LDA gives the (100) surface of AlAsO4 (Cmmm) (9.0 Å film) (remark: doubtful: it includes the strain energy of another functional's geometry) a surface energy γ of 2.6 J m⁻².
rVV10 predicts that a (10-10) slab of AlNiTh (P-62m) (t_film = 12.0 Å) has a vacuum work function of 3.3 eV.
PBEsol predicts that a (100) slab of Fe4ScAs2 (P4_2/mnm) (t_film = 10.4 Å) has a surface energy γ of 2.0 J m⁻².
LDA gives 1T-SiTe2 (P-3m1) a density of states within about 0.4 eV of the Fermi energy of 0.482 states/eV per atom.
HSE06 predicts that a neutral Ag monovacancy (site 4 of 5) in Cu4Ag5 (I4mm) (36-atom cell, Ag-rich growth conditions) (remark: doubtful: it includes the strain energy of another functional's geometry) has an E_f of 0.8 eV.
PBEsol gives SnGeSi (Imma) an average volume per atom of 25 Å³/atom.
PBEsol gives a (001) slab of Nb6Ta2Ti (C2/m) (t_film = 20.1 Å) a density of states within about 0.2 eV of the Fermi energy of 1.422 states/eV per atom.
r²SCAN predicts that a substitutional Sb impurity at the Si site (site 3 of 3) in Nb2Si3C5 (P3m1) (16.7% Sb-doped) has a density of states within about 0.4 eV of the Fermi energy of 0.267 states/eV per atom.
r²SCAN gives the (10-10) surface of CaY3 (P63/mmc) (12.6 Å film) a vacuum work function of 3.2 eV.
r2SCAN+SOC gives VZrHf2N4 (R3m) a density of states within about 0.2 eV of the Fermi energy of 0.465 states/eV per atom.
HSE06 predicts that a (110) slab of GaNbHf2 (P4/mmm) (t_film = 12.1 Å) has a vacuum work function of 4.5 eV.
HSE06 predicts that a neutral Hf monovacancy (site 1 of 3) in TiHf2N2O3 (Amm2) (48-atom simulation cell) (remark: doubtful: two programs disagree under PBEsol) has a calculated largest Eg near the Fermi energy of 1.990 eV, a net spin magnetic moment per cell of 4 Bohr magnetons and a maximum local spin moment of 1.506 Bohr magnetons.
SevenNet-0 (machine-learned potential) gives Bi4GaAl3Cd4Te4 (R3m) a formation energy from the elements of -0.2 eV per atom.
HSE06 gives a (100) slab of AlIn2As2Sb (I-4m2) (t_film = 10.8 Å) a valence band maximum below the vacuum level of 5.0 eV.
HSE06 predicts that a (010) slab of HgCd2Mg2S5 (Cm) (t_film = 4.1 Å) has a valence band maximum below the vacuum level of 6.8 eV.
PBEsol gives a (100) slab of Sc2SbSe (Pnma) (t_film = 10.2 Å) a surface energy γ of 1.3 J m⁻².